| Compound | System | Functional | Remark | Passivation reaction energy (negative if exothermic) exchanging atoms with Si and fcc Al (Fermi level at mid-gap of Al0.25Ga0.75N) [eV] |
|---|---|---|---|---|
| Si_Al substitutional at a three-N-backed Al dangling-bond site near a Si3N4/polar-face Al0.25Ga0.75N interface | within Al0.25Ga0.75N at 0.7 Å from interface 1, formed by Si3N4 and the metal-polar (0001) surface of Al0.25Ga0.75N | DFT-HSE06 | one site in one model; the defect moves or rebonds away from this site; a hybrid's energy for a metal is a doubtful reference; not checked against measurements | 1.17 |